First-principles data

Crystal	Case	Functional	Remark	Mean polar off-centring of niobium along the a axis [Å]	Average Nb polar off-centering along b [Å]	avg. Nb polar shift ∥ c [Å]
KNbO3 in its perovskite form	film orientation: (001), biaxial strain: 0%, SG: R3m, axes: pseudocubic, a ≤ b	DFT (PBEsol)	not checked against measurements	0.103	0.103	0.103